* Ti2Si2O7 (space group C2/m): DFT (r2SCAN) shear modulus 75 GPa, Young's modulus 197 GPa
* NiNdSi2 (space group Cmcm): DFT (r2SCAN) shear modulus 74 GPa, Young's modulus 185 GPa
* Ba16Mn7SnO32 (space group C2/m): r2SCAN+U shear modulus 55 GPa, Young's modulus 141 GPa
* Ra3Sn2S7 (space group P21/c): r2SCAN+rVV10 shear modulus 15 GPa, Young's modulus 39 GPa
* Ni3K2F8 (space group R-3m): r2SCAN+U shear modulus 20 GPa, Young's modulus 52 GPa
* AgMoO6As (space group P2_12_12_1): DFT (r2SCAN) shear modulus 25 GPa, Young's modulus 61 GPa
* V2Ca2O7 (space group P2_1/c): DFT (r2SCAN) shear modulus 30 GPa, Young's modulus 78 GPa
* Fe2Co13 (space group C2/m): DFT (r2SCAN) shear modulus 81 GPa, Young's modulus 216 GPa
* half-Heusler NiMnAs: DFT (r2SCAN) shear modulus 50 GPa, Young's modulus 132 GPa
* UHf4N5 (space group R-3m): DFT (r2SCAN) shear modulus 159 GPa, Young's modulus 395 GPa
* Al2SrSiO3N2 (space group P2_12_12_1): DFT (r2SCAN) shear modulus 63 GPa, Young's modulus 162 GPa
* AlCuNi (space group P-3m1): DFT (r2SCAN) shear modulus 54 GPa, Young's modulus 146 GPa
* Al16Ti16Hf15Y (space group P-3m1): DFT (r2SCAN) shear modulus 76 GPa, Young's modulus 185 GPa
* ZrIrSi (space group Pnma): r2SCAN+rVV10 shear modulus 123 GPa, Young's modulus 311 GPa
* AgY4Se3 (space group Cmmm): DFT (r2SCAN) shear modulus 33 GPa, Young's modulus 86 GPa
* LiSi (space group I4_1/a): DFT (r2SCAN) shear modulus 41 GPa, Young's modulus 98 GPa